Computed values

the (10-10) Hf2S surface [P6_3/mmc] (11.6-Å-thick slab) was studied in GGA-PBEsol, where its ⟨dNN⟩ equals 2.561 Å, its height difference between the highest and lowest nuclei in the film equals 10.40 Å and its shortest interatomic distance equals 2.503 Å.
the (11-20) NiAs-type MnSb surface [P6_3/mmc] (4.1-Å-thick slab) was studied in GGA-PBE, where its ⟨dNN⟩ equals 2.647 Å, its height difference between the highest and lowest nuclei in the film equals 2.760 Å and its shortest interatomic distance equals 2.647 Å.
The (100) surface of NbMo [Cmmm] (8.1 Å film) was studied in GGA-PBE, where its ⟨dNN⟩ equals 2.682 Å, its height difference between the highest and lowest nuclei in the film equals 6.338 Å and its shortest interatomic distance equals 2.619 Å.
The (001) surface of CrB-type CaSi [Cmcm] (5.8 Å film) was studied in GGA-PBEsol, where its ⟨dNN⟩ equals 2.726 Å, its height difference between the highest and lowest nuclei in the film equals 4.143 Å and its shortest interatomic distance equals 2.366 Å.
The (110) surface of fluorite-type CoSi2 [Fm-3m] (3.8 Å film) was studied in GGA-PBEsol, where its ⟨dNN⟩ equals 2.267 Å, its height difference between the highest and lowest nuclei in the film equals 2.022 Å and its shortest interatomic distance equals 2.267 Å.
Within PBE+D3(BJ), a two-dimensional structure of SSeSn [P3m1] (4-layer slab) is found to have a ⟨dNN⟩ of 2.642 Å, a z_max − z_min of the atomic positions of 20.93 Å and an average interlayer spacing of 5.968 Å.
Within r²SCAN, the (100) surface of CsAgF3 [I4/mcm] (12.6 Å film) is found to have a ⟨dNN⟩ of 2.266 Å, a height difference between the highest and lowest nuclei in the film of 12.15 Å and a shortest interatomic distance of 2.004 Å.
A film, in (001) orientation, of Mg2O3Zn (~9 Å thick ({110} of the parent cubic lattice), outermost Mg replaced by Ca) was studied in GGA-PBE, where its ⟨dNN⟩ equals 2.126 Å, its z_max − z_min of the atomic positions equals 7.760 Å and its nearest-neighbor distance between a substituted site and the rest of the film equals 2.138 Å.